Simulation summary

- RhPd3Bi8 in P2/m: anisotropic Eliashberg theory in r²SCAN Tc (anisotropic Eliashberg, r2SCAN) 0.3 K
- tetragonal Hf4N3 in I4/mmm: anisotropic Eliashberg theory in r²SCAN Tc (anisotropic Eliashberg, r2SCAN) 6.2 K
- hexagonal V2RuN in P63/mmc: anisotropic Eliashberg theory in r²SCAN Tc (anisotropic Eliashberg, r2SCAN) 2.0 K
- orthorhombic Er2NiSn6 in Cmmm: anisotropic Eliashberg theory in r²SCAN Tc (anisotropic Eliashberg, r2SCAN) 0.0 K
- rock-salt ScSe in Fm-3m: anisotropic Eliashberg theory in r²SCAN Tc (anisotropic Eliashberg, r2SCAN) 10.8 K
- orthorhombic Y3Ge5: anisotropic Eliashberg theory in r²SCAN Tc (anisotropic Eliashberg, r2SCAN) 5.5 K
- Sc4Rh7As6 in Im-3m: anisotropic Eliashberg theory in r²SCAN Tc (anisotropic Eliashberg, r2SCAN) 0.8 K
- rhombohedral HfZrN2 in R-3m: anisotropic Eliashberg theory in r²SCAN Tc (anisotropic Eliashberg, r2SCAN) 13.4 K
- Ca5Al9 in R-3m: anisotropic Eliashberg theory in r²SCAN Tc (anisotropic Eliashberg, r2SCAN) 0.0 K
- Y4ZrN5 in I4/m: anisotropic Eliashberg theory in r²SCAN Tc (anisotropic Eliashberg, r2SCAN) 0.3 K
- cubic Cu2HfIn in Fm-3m: anisotropic Eliashberg theory in r²SCAN Tc (anisotropic Eliashberg, r2SCAN) 0.0 K
- monoclinic Hf4Zr3N8 in C2/m: anisotropic Eliashberg theory in r²SCAN Tc (anisotropic Eliashberg, r2SCAN) 3.7 K
- orthorhombic Er3Ni6Sn5 in Immm: anisotropic Eliashberg theory in r²SCAN Tc (anisotropic Eliashberg, r2SCAN) 0.6 K
- monoclinic Zr4N3 in C2/m: anisotropic Eliashberg theory in r²SCAN Tc (anisotropic Eliashberg, r2SCAN) 1.3 K
- rhombohedral CaTi3N4 in R-3m: anisotropic Eliashberg theory in r²SCAN Tc (anisotropic Eliashberg, r2SCAN) 4.5 K
- Zr8C4O3 in C2/m: anisotropic Eliashberg theory in r²SCAN Tc (anisotropic Eliashberg, r2SCAN) 3.7 K